Simulation summary

amorphous In-Ga oxide (In:Ga = 1:5), Ga atom (bonded to 5 O; 3.46 Å from the defect) at an O vacancy holding one H (charge +1; as H on metal; the missing O was bonded to 1 In and 2 Ga; nearest metals Ga at 1.7 Å, Ga at 1.8 Å, In at 2.6 Å, Ga at 3.3 Å and In at 3.7 Å); r2SCAN (remark: such values missed their lab check; a learned potential made the glass); quadrupole interaction constant C_Q of the ⁷¹Ga nucleus -17.1 MHz; η (EFG) 0.32
amorphous Ga-Zn-O with Ga:Zn = 1:1, Ga atom (bonded to 4 O; 3.00 Å from the defect) at an O vacancy holding two H (charge 0; as two H on metals; the missing O was bonded to 2 Ga and 1 Zn; nearest metals Ga at 1.8 Å, Ga at 2.1 Å, Zn at 2.1 Å, Ga at 3.5 Å and Zn at 3.7 Å); LAK on r²SCAN geometries (remark: such values missed their lab check; a learned potential made the glass); quadrupole interaction constant C_Q of the ⁷¹Ga nucleus 8.7 MHz
amorphous Ga-Zn-O with Ga:Zn = 5:1, Ga atom (bonded to 4 O; 3.70 Å from the defect) at an O vacancy holding one H (charge +1; as H on metal; the missing O was bonded to 3 Ga; nearest metals Ga at 1.8 Å, Ga at 2.3 Å, Ga at 3.1 Å, Zn at 3.1 Å and Ga at 3.5 Å); HSE06 on r²SCAN geometries (remark: such values missed their lab check; a learned potential made the glass); quadrupole interaction constant C_Q of the ⁷¹Ga nucleus -19.3 MHz
Ga2O3 (amorphous), Ga atom (bonded to 5 O; 2.81 Å from the defect) at interstitial H (charge -1; as H on metal; nearest metals Ga at 1.7 Å, Ga at 1.9 Å, Ga at 2.8 Å, Ga at 3.2 Å and Ga at 3.3 Å); HSE06 on r²SCAN geometries (remark: such values missed their lab check; a learned potential made the glass; usually not the lowest form at this charge); quadrupole interaction constant C_Q of the ⁷¹Ga nucleus 19.7 MHz
amorphous In-Ga-Zn-O (In:Ga:Zn = 2:3:1), Ga atom (bonded to 4 O at 1.80 to 1.91 Å), defect-free, quenched sample 8; r2SCAN (remark: such values missed their lab check; a learned potential made the glass; the sign means little, as η is near 1); quadrupole interaction constant C_Q of the ⁷¹Ga nucleus -15.9 MHz; η (EFG) 0.97
amorphous In-Ga-Zn-O (In:Ga:Zn = 1:1:2), Ga atom (bonded to 4 O; 3.55 Å from the defect) at an O vacancy (charge 0; the missing O was bonded to 1 Ga and 2 Zn; nearest metals Zn at 1.6 Å, Ga at 1.6 Å, Zn at 2.1 Å, Zn at 3.3 Å and Ga at 3.3 Å); r2SCAN (remark: such values missed their lab check; a learned potential made the glass; includes a lasting rearrangement of the glass); quadrupole interaction constant C_Q of the ⁷¹Ga nucleus -19.9 MHz; η (EFG) 0.31
amorphous In-Ga-Zn-O (In:Ga:Zn = 1:4:1), Ga atom (bonded to 5 O; to 4 O without the defect; 2.53 Å from the defect) at interstitial H (charge -1; as a hydroxyl; nearest metals Ga at 2.3 Å, Ga at 2.5 Å, Ga at 2.5 Å, Ga at 2.6 Å and Ga at 2.7 Å); r2SCAN (remark: such values missed their lab check; a learned potential made the glass; it may ionize in a larger cell; metals trap two of the electrons, and in HSE06 such forms are almost never as stable as charge +1); quadrupole interaction constant C_Q of the ⁷¹Ga nucleus -31.2 MHz; η (EFG) 0.87
amorphous In-Ga oxide (In:Ga = 1:2), Ga atom (bonded to 4 O; 3.97 Å from the defect) at interstitial H (charge -1; as a hydroxyl; nearest metals Ga at 2.3 Å, Ga at 2.5 Å, In at 2.5 Å, Ga at 2.9 Å and In at 3.0 Å); HSE06 on r²SCAN geometries (remark: such values missed their lab check; a learned potential made the glass; metals trap two of the electrons, and in HSE06 such forms are almost never as stable as charge +1; includes a lasting rearrangement of the glass); quadrupole interaction constant C_Q of the ⁷¹Ga nucleus 15.1 MHz
amorphous Ga-Zn-O with Ga:Zn = 2:1, Ga atom (bonded to 4 O at 1.81 to 1.87 Å) (the 2nd highest in coupling of 4 such), defect-free, quenched sample 6; HSE06 on r²SCAN geometries (remark: such values missed their lab check; a learned potential made the glass); quadrupole interaction constant C_Q of the ⁷¹Ga nucleus -14.0 MHz
amorphous In-Ga-Zn-O (In:Ga:Zn = 3:2:1), Ga atom (bonded to 4 O at 1.83 to 1.90 Å), defect-free, quenched sample 4; HSE06 on r²SCAN geometries (remark: such values missed their lab check; a learned potential made the glass); quadrupole interaction constant C_Q of the ⁷¹Ga nucleus 16.9 MHz
amorphous Ga-Zn-O with Ga:Zn = 1:2, Ga atom (bonded to 4 O; 3.70 Å from the defect) at an O vacancy holding one H (charge -1; as H on metal; the missing O was bonded to 1 Ga and 3 Zn; nearest metals Zn at 1.8 Å, Zn at 1.9 Å, Zn at 1.9 Å, Ga at 2.3 Å and Zn at 3.2 Å); r2SCAN (remark: such values missed their lab check; a learned potential made the glass; metals trap two of the electrons, and in HSE06 such forms are almost never as stable as charge +1; the sign means little, as η is near 1); quadrupole interaction constant C_Q of the ⁷¹Ga nucleus -13.0 MHz; η (EFG) 0.98
amorphous In-Ga-Zn oxide (In:Ga:Zn = 4:2:3), Ga atom (bonded to 4 O; 3.69 Å from the defect) at an O vacancy (charge 0; the missing O was bonded to 2 In and 2 Zn; nearest metals Zn at 1.8 Å, In at 1.9 Å, Zn at 2.1 Å, In at 2.4 Å and Ga at 3.4 Å); HSE06 on r²SCAN geometries (remark: such values missed their lab check; a learned potential made the glass); quadrupole interaction constant C_Q of the ⁷¹Ga nucleus -9.7 MHz
amorphous In-Ga-Zn-O (In:Ga:Zn = 1:2:1), Ga atom (bonded to 5 O; 3.72 Å from the defect) at an O vacancy holding one H (charge -1; as H on metal; the missing O was bonded to 1 In and 2 Zn; nearest metals Zn at 1.7 Å, Zn at 1.9 Å, In at 2.3 Å, Ga at 3.3 Å and Ga at 3.7 Å); r2SCAN (remark: such values missed their lab check; a learned potential made the glass; metals trap two of the electrons, and in HSE06 such forms are almost never as stable as charge +1); quadrupole interaction constant C_Q of the ⁷¹Ga nucleus 10.3 MHz; η (EFG) 0.52
low-density amorphous structure of InGaZnO4 at 4.75 grams per cubic centimetre, Ga atom (bonded to 4 O; 3.60 Å from the defect) at an O vacancy holding two H (charge 0; as two H on metals; the missing O was bonded to 2 In, 1 Ga and 1 Zn; nearest metals In at 2.0 Å, Ga at 2.3 Å, Zn at 2.6 Å, In at 2.6 Å and Zn at 3.5 Å); LAK on r²SCAN geometries (remark: such values missed their lab check; a learned potential made the glass; includes a lasting rearrangement of the glass); quadrupole interaction constant C_Q of the ⁷¹Ga nucleus -17.8 MHz